Computed values

| Formula | Case | Theory | Remark | Energy change on moving the solute from a substitutional site in bulk HfO2 to the most stable segregation site [eV] |
|---|---|---|---|---|
| Y at a Hf site in the (-111) twin boundary of the monoclinic HfO2 polymorph | charge -1, one solute atom per 1.32 nm² | PBEsol | not checked against measurements; no finite-size charge correction; the two grains differ in potential | -0.61 |